Simulation summary

With PBE0-D3(BJ) on r2SCAN+rVV10 geometries, we obtain for the reaction Mg-O + NH3 → Mg-NH2 + H-O of one molecule with one Mg-O bond in CaMgSi₂O₆ glass (at one 2.1 Å bond picked for a low transition state, with the attacked Mg bonded to 5 O, and the leaving O to 1 Si, 2 Mg and 1 Ca at angles of 94°, 96° and 163° to the bond) (remark: a learned potential made the glass) a calculated supercell bandgap at the Γ point prior to insertion of the molecule of 6.39 eV, a calculated Γ–Γ gap of the periodic cell at the reactant-complex geometry of 6.31 eV, a calculated transition-state band gap at Γ of 5.49 eV and a calculated Γ-point band gap of the product supercell of 5.63 eV.
With PBE0-D3(BJ) on r2SCAN+rVV10 geometries, we obtain for the reaction Si-N + HBr → Si-Br + H-N of one molecule with one Si-N bond in a-SiOCN (11 at.% H, Si₄₀O₄₀N₁₈C₁₀H₁₄ supercell) (at one 1.75 Å bond picked for a low transition state and for a low product, with the attacked Si bonded to 2 O and 2 N, and the leaving N to 3 Si at angles of 125° and 126° to the bond) (remark: the glass is a bond-switching model; the highest of 2 saddles) a calculated transition-state band gap at Γ of 5.80 eV.
Calculations on the reaction B-O + CH3OH → B-OCH3 + H-O of one molecule with one B-O bond in BPSG with an atomic ratio B:P:Si = 3:2:14 (modeled as Si₂₈B₆P₄O₇₅) (at one 1.35 Å bond picked for a low product, with the attacked B bonded to 3 O, and the leaving O to 1 B and 1 Si at an angle of 155° to the bond) with r2SCAN+rVV10 (remark: the glass is a bond-switching model; a higher saddle may lie on the way) yield a calculated transition-state band gap at Γ of 5.40 eV.